Compound	Space group	Theory	Remark	Energy of formation [eV/atom]
Mg2Cu2BiSb	#115	SevenNet-0 (machine-learned potential)	-	-0.20
Zr3TaAl2C2	#164	vdW-DF2	-	-0.64
ordered Sn0.5Ge1.5Pb3	#119	GGA-PBEsol	-	0.28
L12 VCo3	-	RPA@PBEsol	doubtful: it includes the strain energy of another functional's geometry	-0.08
MgCa	Pm-3m	DFT-LDA	-	-0.10
Cd2GeSe4	#82	MS1	doubtful: it includes the strain energy of another functional's geometry	-0.46
Pt3Tl2SeS	#160	DFT-LDA	doubtful: it includes the strain energy of another functional's geometry	-0.25
Sr4MgSe5	I4/mmm	HSE06 hybrid DFT	-	-2.02
FePtO3	#65	TPSS	doubtful: it includes the strain energy of another functional's geometry	-0.71
Bi2Si3Se9	#176	SCAN	doubtful: it includes the strain energy of another functional's geometry	-0.27
MnFe2PtPd2	#99	r2SCAN meta-GGA	-	-0.28
ordered SrRhGe0.5Si0.5	#99	DFT-LDA	doubtful: it includes the strain energy of another functional's geometry	-0.75